Calculated properties

HSEsol predicts that the (110) surface of Ba$_2$Zr$_3$O$_8$ (barium zirconium oxide) (space group C2/m) (5.7 Å film) has an IP of 6.00 eV.
WC predicts that a (110) film of BaInTaO5 (about 11 Å thick (on the ordered crystal's own axes), with Pb for the outermost Ba) has an IP of 6.27 eV.
DFT (LDA) gives the (100) surface of Ba$_2$CdSb$_2$ (barium cadmium antimonide) (space group Cmc2$_1$) (9.7 Å film) an IP of 3.73 eV.
MS-B86bl predicts that a 2D slab of ZrMoSe$_4$ (zirconium molybdenum selenide) has an IP of 5.80 eV.
SCAN+rVV10 predicts that the RbHgF$_2$Br (010) surface (space group P2$_1$/m) (9.7 Å film) has an IP of 6.51 eV.
HISS predicts that the In$_5$NP$_4$ (11-20) surface (space group R3m) (4.0 Å film) has an IP of 6.22 eV.
DFT-r2SCAN gives the ordered In$_{0.2}$Ga$_{0.6}$Al$_{0.2}$P (100) surface (space group Imm2) (5.9 Å film) an IP of 5.50 eV.
HSE12 gives the SrAuSbTe$_3$ (010) surface (space group P2$_1$/m) (8.8 Å film) an IP of 5.09 eV.